Within hybrid DFT (HSE06), the (100) surface plane of Ru-Rh-Pt compound RuRh₂Pt in I4/mmm (5.7 Å thin film) is found to have a calculated band gap of 0.00 eV.